DFT results

Q: What does r2SCAN meta-GGA give for Mg on Si's site next to P on C's site in 4H-SiC in P63mc (4H polytype, charge +1, nearly C3v symmetry) (remark: the ground state's spin is unsure)?
A: The ⟨d(Mg–C)⟩ (defect Mg, 3 neighbors, 96-site cell, 1 k-point) is 2.073 Å and the total spin moment m_spin is 2 μB.